Within PBE, rhombohedral Cu3TeS3Cl (space group R3m) (+1.6% biaxial strain in the (0001) plane, other dimensions held) is found to have a ⟨dNN⟩ of 2.348 angstrom, a minimum first-shell coordination distance d_min of S of 2.306 angstrom and a maximum distance from S to its first-shell neighbors of 2.466 angstrom.

A nanosheet of Si was studied in PBEsol, where its ⟨dNN⟩ equals 2.245 angstrom, its height difference Δz between the highest and lowest atoms equals 0.000 angstrom, its a equals 3.889 angstrom and its avg. NN distance at the Si site (3 neighbors) equals 2.245 angstrom.

A nanosheet of Nb3WS4Se4 (+3% uniaxial strain in its plane, at right angles to a shortest lattice vector, other dimensions held) was studied in LDA, where its ⟨dNN⟩ equals 2.460 angstrom, its height difference Δz between the highest and lowest atoms equals 3.280 angstrom, its minimum first-shell coordination distance d_min of S equals 2.401 angstrom and its maximum distance from S to its first-shell neighbors equals 2.465 angstrom.

cubic LaS (space group Fm-3m) (on the lattice of LuS) was studied in PBE, where its ⟨dNN⟩ equals 2.695 angstrom and its avg. NN distance at the La site (6 neighbors) equals 2.695 angstrom.

hexagonal Na6CSe (space group P-6m2) (on the lattice of Na6CTe) was studied in PBEsol, where its ⟨dNN⟩ equals 2.747 angstrom and its avg. NN distance at the Se site (11 neighbors) equals 3.295 angstrom.

hexagonal ZrReB4 (space group P-6m2) (on the lattice of NbReB4) was studied in LDA, where its ⟨dNN⟩ equals 1.910 angstrom and its avg. NN distance at the Zr site (10 neighbors) equals 2.423 angstrom.

CuPt-ordered Ga2AsSb (space group R3m) was studied in LDA, where its ⟨dNN⟩ equals 2.487 angstrom, its a equals 4.133 angstrom, its lattice parameter c equals 20.26 angstrom and its avg. NN distance at the Ga site (4 neighbors) equals 2.533 angstrom.

A nanosheet of SrBi2Te4 was studied in PBEsol, where its ⟨dNN⟩ equals 3.141 angstrom, its height difference Δz between the highest and lowest atoms equals 11.39 angstrom, its a equals 4.436 angstrom and its avg. NN distance at the Sr site (6 neighbors) equals 3.262 angstrom.

Within PBEsol, cubic ordered Sn0.25Si0.75C (space group P-43m) (+1% uniaxial strain along [111], other dimensions held) is found to have a ⟨dNN⟩ of 1.942 angstrom, a minimum first-shell coordination distance d_min of Sn of 2.108 angstrom and a maximum distance from Sn to its first-shell neighbors of 2.115 angstrom.

Within PBEsol, tetragonal Pr2CuO4 (space group I4/mmm) (+2.4% shear strain between [100] and [001]) is found to have a ⟨dNN⟩ of 2.153 angstrom, a minimum first-shell coordination distance d_min of O of 1.955 angstrom and a maximum distance from O to its first-shell neighbors of 2.318 angstrom.

hexagonal BaC2 (space group P6/mmm) was studied in r2SCAN (remark: doubtful), where its ⟨dNN⟩ equals 2.140 angstrom, its a equals 3.006 angstrom and its avg. NN distance at the C site (3 neighbors) equals 1.736 angstrom.

Pb3CdSe2Te2 (space group R3m) (+2.25% shear strain between [11-20] and [1-100]) was studied in PBEsol, where its ⟨dNN⟩ equals 2.996 angstrom, its minimum first-shell coordination distance d_min of Se equals 2.844 angstrom and its maximum distance from Se to its first-shell neighbors equals 3.071 angstrom.

A nanosheet of BiInSe3 (+0.75% biaxial strain in its plane) was studied in PBEsol, where its ⟨dNN⟩ equals 2.786 angstrom, its height difference Δz between the highest and lowest atoms equals 6.594 angstrom, its minimum first-shell coordination distance d_min of Se equals 2.670 angstrom and its maximum distance from Se to its first-shell neighbors equals 3.049 angstrom.

Within PBEsol, wurtzite AlN (space group P63mc) (+2.4% uniaxial strain along [0001], other dimensions held) is found to have a ⟨dNN⟩ of 1.903 angstrom, a minimum first-shell coordination distance d_min of Al of 1.903 angstrom and a maximum distance from Al to its first-shell neighbors of 1.928 angstrom.

Within PBEsol, a sheet of Ga2Te2ClI (+3% biaxial strain in its plane) is found to have a ⟨dNN⟩ of 2.467 angstrom, a height difference Δz between the highest and lowest atoms of 5.491 angstrom, a minimum first-shell coordination distance d_min of Ga of 2.206 angstrom and a maximum distance from Ga to its first-shell neighbors of 2.689 angstrom.

Sr2TiPbO6 (space group Fm-3m) (on the lattice of Ba2TiPbO6) was studied in PBE, where its ⟨dNN⟩ equals 2.206 angstrom and its avg. NN distance at the Sr site (12 neighbors) equals 2.960 angstrom.

Within PBEsol, MnP-type PtGe (space group Pnma) (-3.6% biaxial strain in the (001) plane, other dimensions held) is found to have a ⟨dNN⟩ of 2.451 angstrom, a minimum first-shell coordination distance d_min of Ge of 2.451 angstrom and a maximum distance from Ge to its first-shell neighbors of 2.596 angstrom.

Within rVV10, orthorhombic CdSnO2 (space group Cmc21) (on the lattice of PbSnO2) is found to have a ⟨dNN⟩ of 2.188 angstrom and an avg. NN distance at the Cd site (4 neighbors) of 2.414 angstrom.

Within PBE, monoclinic HfSn3O8 (space group P2) (on the lattice of HfTi3O8) is found to have a ⟨dNN⟩ of 1.983 angstrom and an avg. NN distance at the Sn site (6 neighbors) of 2.032 angstrom.

Within PBE, hexagonal CaMg4Mn (space group P-6m2) (remark: doubtful) is found to have a ⟨dNN⟩ of 3.048 angstrom.

TiRuO4 (space group Cmmm) (+1.2% shear strain between [001] and [010]) was studied in PBEsol, where its ⟨dNN⟩ equals 1.952 angstrom, its minimum first-shell coordination distance d_min of Ti equals 1.955 angstrom and its maximum distance from Ti to its first-shell neighbors equals 1.988 angstrom.

Within PBE, monoclinic MgGeO3 (space group Cm) (+3% shear strain between [010] and [100]) is found to have a ⟨dNN⟩ of 1.845 angstrom, a minimum first-shell coordination distance d_min of O of 1.733 angstrom and a maximum distance from O to its first-shell neighbors of 2.199 angstrom.

Within r2SCAN+D3(BJ), trigonal IrTe2 (space group P-3m1) (+1.5% biaxial strain in the (11-20) plane, other dimensions held) is found to have a ⟨dNN⟩ of 2.663 angstrom, a minimum first-shell coordination distance d_min of Te of 2.663 angstrom and a maximum distance from Te to its first-shell neighbors of 2.663 angstrom.

rhombohedral ZnTiO3 (space group R-3) (on the lattice of CdTiO3) was studied in PBE, where its ⟨dNN⟩ equals 1.925 angstrom and its avg. NN distance at the Zn site (6 neighbors) equals 2.408 angstrom.

Within rVV10, 2H-MoTe2 (space group P63/mmc) (+3.6% uniaxial strain along [1-100], other dimensions held) is found to have a ⟨dNN⟩ of 2.772 angstrom, a minimum first-shell coordination distance d_min of Mo of 2.772 angstrom and a maximum distance from Mo to its first-shell neighbors of 2.796 angstrom.

hexagonal CsLuS2 (space group P63/mmc) (+3% biaxial strain in the (0001) plane, other dimensions held) was studied in PBEsol, where its ⟨dNN⟩ equals 2.919 angstrom, its minimum first-shell coordination distance d_min of Cs equals 3.467 angstrom and its maximum distance from Cs to its first-shell neighbors equals 3.467 angstrom.

Within r2SCAN, a nanosheet of MoPtSe2Te2 (on the lattice of ZrPtSe2Te2) is found to have a ⟨dNN⟩ of 2.579 angstrom, a height difference Δz between the highest and lowest atoms of 3.104 angstrom and an avg. NN distance at the Mo site (8 neighbors) of 2.870 angstrom.

Within PBE, tetragonal MnFeCo6 (space group P4/mmm) (on the lattice of MnFePt6) is found to have a ⟨dNN⟩ of 2.686 angstrom and an avg. NN distance at the Co site (12 neighbors) of 2.772 angstrom.

rhombohedral Zr2Te3 (space group R-3) (+1.5% uniaxial strain along [0001], other dimensions held) was studied in PBEsol, where its ⟨dNN⟩ equals 2.878 angstrom, its minimum first-shell coordination distance d_min of Te equals 2.865 angstrom and its maximum distance from Te to its first-shell neighbors equals 2.929 angstrom.

A nanosheet of GaS (-0.8% uniaxial strain along a shortest lattice vector) was studied in PBEsol, where its ⟨dNN⟩ equals 2.326 angstrom, its height difference Δz between the highest and lowest atoms equals 4.616 angstrom, its minimum first-shell coordination distance d_min of Ga equals 2.326 angstrom, its maximum distance from Ga to its first-shell neighbors equals 2.433 angstrom and its in-plane strain perpendicular to the loading direction equals 0.218 %.

trigonal ordered CdS0.5Se0.5 (space group P3m1) (+2.4% biaxial strain in the (10-10) plane, other dimensions held) was studied in PBE, where its ⟨dNN⟩ equals 2.643 angstrom, its minimum first-shell coordination distance d_min of Cd equals 2.618 angstrom and its maximum distance from Cd to its first-shell neighbors equals 2.742 angstrom.

Within r2SCAN, monoclinic Al3P2As (space group Cm) (on the lattice of Ga3P2As) is found to have a ⟨dNN⟩ of 2.375 angstrom and an avg. NN distance at the Al site (4 neighbors) of 2.392 angstrom.